{"formula": "orthorhombic CuZn2Ga", "sg": "Pmm2, no. 25", "xc": "r2SCAN meta-GGA", "ΔH_f [eV/atom]": 0.0}